Computed values

PBEsol predicts that orthorhombic Mg3Sb2As2P2 in No. 35 ((1,1) superlattice) has a formation energy of -0.09 eV per atom.
rev-vdW-DF2 predicts that monoclinic SnGe3TeSe2S in No. 6 ((2,2) superlattice) has a computed band gap of 0.34 eV.
HSE06@PBE predicts that a 2D slab of Sb2SeTe2 (bilayer, one layer rotated by 180°, Te directly above Sb) has a computed smallest direct gap of 0.679 eV.
PBEsol gives hexagonal TiZrN2 in No. 187 a formation energy of -1.83 eV per atom.